When PdAcSbH (space group No. 156) is calculated with r2SCAN meta-GGA, the modulus of the hydrogen nuclear quadrupole coupling e²Qq/h is 0.024 MHz and the highest nuclear quadrupole resonance frequency of hydrogen is 0.018 MHz.

We ran r2SCAN meta-GGA on the Co-Ni-Ga compound Co₂Ni₂Ga (space group No. 166) and found that its modulus of the nickel nuclear quadrupole coupling e²Qq/h is 9.15 MHz, its highest nuclear quadrupole resonance frequency of nickel is 4.57 MHz, its gallium electric field gradient (V_zz) is 1.09 ×10²¹ V/m², its asymmetry parameter of the electric field gradient at Ga is 0.00, its modulus of the gallium nuclear quadrupole coupling e²Qq/h is 4.52 MHz and its highest nuclear quadrupole resonance frequency of gallium is 2.26 MHz.

We ran r²SCAN+rVV10 on C10H8Cl3N3OS (space group P-1) and found that its modulus of the sulfur nuclear quadrupole coupling e²Qq/h is 34.5 MHz and its highest nuclear quadrupole resonance frequency of sulfur is 17.5 MHz.

We ran r2SCAN meta-GGA on the La-Mg-Ir compound LaMg₂Ir₂ (space group No. 139) and found that its modulus of the magnesium nuclear quadrupole coupling e²Qq/h is 1.14 MHz and its highest nuclear quadrupole resonance frequency of magnesium is 0.341 MHz.

When the chromium vanadium molybdenum oxide CrVMoO₆ (space group No. 102) is calculated with r²SCAN+U, the modulus of the vanadium nuclear quadrupole coupling e²Qq/h is 7.00 MHz, the highest nuclear quadrupole resonance frequency of vanadium is 1.49 MHz, the molybdenum electric field gradient (V_zz) is -5.63 ×10²¹ V/m², the asymmetry parameter of the electric field gradient at Mo is 0.69, the modulus of the molybdenum nuclear quadrupole coupling e²Qq/h is 3.00 MHz and the highest nuclear quadrupole resonance frequency of molybdenum is 0.834 MHz.

When the Hf-Ni-Pd-Ga compound Hf₃NiPd₂Ga₃ (space group No. 174) is calculated with r2SCAN meta-GGA, the modulus of the gallium nuclear quadrupole coupling e²Qq/h is 14.3 MHz and the highest nuclear quadrupole resonance frequency of gallium is 8.22 MHz.

When MgRb₂SiS₄ (space group No. 70) is calculated with r²SCAN+rVV10, the modulus of the magnesium nuclear quadrupole coupling e²Qq/h is 4.59 MHz, the highest nuclear quadrupole resonance frequency of magnesium is 1.33 MHz, the silicon electric field gradient (V_zz) is 0.23 ×10²¹ V/m², the asymmetry parameter of the electric field gradient at Si is 0.63, the sulfur electric field gradient (V_zz) is 10.5 ×10²¹ V/m² and the asymmetry parameter of the electric field gradient at S is 0.20.

When the Sc-Ni-Zn compound Sc₂Ni₃Zn₄ (space group No. 69) is calculated with r2SCAN meta-GGA, the modulus of the zinc nuclear quadrupole coupling e²Qq/h is 10.4 MHz and the highest nuclear quadrupole resonance frequency of zinc is 2.78 MHz.

We ran r2SCAN meta-GGA on FeCeSiN (space group No. 129) and found that its modulus of the nitrogen nuclear quadrupole coupling e²Qq/h is 0.074 MHz and its highest nuclear quadrupole resonance frequency of nitrogen is 0.056 MHz.

When the bismuth tantalum oxide BiTaO₄ (space group No. 15) is calculated with r2SCAN meta-GGA, the modulus of the tantalum nuclear quadrupole coupling e²Qq/h is 1304 MHz and the highest nuclear quadrupole resonance frequency of tantalum is 279 MHz.

We ran r²SCAN+U on CrBiSbO₆ (space group No. 102) and found that its modulus of the chromium nuclear quadrupole coupling e²Qq/h is 3.68 MHz, its highest nuclear quadrupole resonance frequency of chromium is 2.08 MHz, its antimony electric field gradient (V_zz) is -6.82 ×10²¹ V/m², its asymmetry parameter of the electric field gradient at Sb is 0.08, its modulus of the antimony nuclear quadrupole coupling e²Qq/h is 89.6 MHz and its highest nuclear quadrupole resonance frequency of antimony is 26.8 MHz.

We ran r²SCAN+U+rVV10 on the cesium magnesium cobalt bromide CsMgCo₂Br₈ (space group No. 2) and found that its modulus of the magnesium nuclear quadrupole coupling e²Qq/h is 0.357 MHz, its highest nuclear quadrupole resonance frequency of magnesium is 0.102 MHz, its cobalt electric field gradient (V_zz) is -2.12 ×10²¹ V/m², its asymmetry parameter of the electric field gradient at Co is 0.53, its modulus of the cobalt nuclear quadrupole coupling e²Qq/h is 21.6 MHz and its highest nuclear quadrupole resonance frequency of cobalt is 4.48 MHz.

We ran r2SCAN meta-GGA on Sr3BiRhO6 (space group R-3c) and found that its modulus of the bismuth nuclear quadrupole coupling e²Qq/h is 34.7 MHz, its highest nuclear quadrupole resonance frequency of bismuth is 5.79 MHz, its rhodium electric field gradient (V_zz) is 1.46 ×10²¹ V/m², its asymmetry parameter of the electric field gradient at Rh is 0.00, its oxygen electric field gradient (V_zz) is 6.41 ×10²¹ V/m² and its asymmetry parameter of the electric field gradient at O is 0.66.

When the chromium nickel silicide CrNiSi (space group No. 62) is calculated with r2SCAN meta-GGA, the modulus of the nickel nuclear quadrupole coupling e²Qq/h is 8.24 MHz, the highest nuclear quadrupole resonance frequency of nickel is 4.42 MHz, the silicon electric field gradient (V_zz) is 1.77 ×10²¹ V/m² and the asymmetry parameter of the electric field gradient at Si is 0.62.

We ran r2SCAN meta-GGA on CaAuGaAl (space group Amm2) and found that its modulus of the aluminum nuclear quadrupole coupling e²Qq/h is 5.36 MHz and its highest nuclear quadrupole resonance frequency of aluminum is 1.45 MHz.

When CuSn(NH3)2(OH)6 (space group P-1) is calculated with r²SCAN+U+rVV10, the modulus of the copper nuclear quadrupole coupling e²Qq/h is 59.0 MHz, the highest nuclear quadrupole resonance frequency of copper is 29.9 MHz, the tin electric field gradient (V_zz) is 5.65 ×10²¹ V/m² and the asymmetry parameter of the electric field gradient at Sn is 0.36.